Computed values

## orthorhombic Ca2CdP2 in Cmc21
r2SCAN results
high-frequency dielectric constant ε∞: 8.35